Simulation summary

We ran DFT-HSE06 on a near-interfacial C_i defect in the SiO2-on-4H-SiC(11-20) structure (0.9 Å into the amorphous SiO2 from interface 1, bonded to 1 C + 2 Si at charge +2, bonded to 1 C + 2 Si at charge -2, Fermi level at the VBM of 4H-SiC, against graphite) (remark: one site in one model; its depth differs with its charge; not checked against measurements) and found that its formation energy, charge state +2 is 3.15 eV.

We ran PBE0-D3(BJ)//ωB97X-D3(BJ) on the gas-phase ion-pair formation e⁻ + ZrCl3(Me-amd) → ZrCl2(Me-amd)⁺ + Cl⁻ + e⁻ (Me-amd: N,N'-dimethylacetamidinato) (remark: not checked against measurements) and found that its thermodynamic threshold (T = 0 K) is 7.00 eV.